crystal; space group; system; functional; remark; direct multiphonon electron capture cross-section at room temperature, charge state -1 [cm²]
monoclinic HfO2; P21/c; F(O)-H(i) pair, on O bonded to 4 Hf at 2.20 Å on average, magnetization 1 μB per cell at charge -1 and 0 μB per cell at charge -2, not the lowest-energy form at charge -1; HISS + one-dimensional multiphonon theory with HSE06 coupling; "it has rearranged away from the named sites; one charge is never the lowest (negative U); such values missed their lab check badly, and real capture can be far faster"; 2.4e-16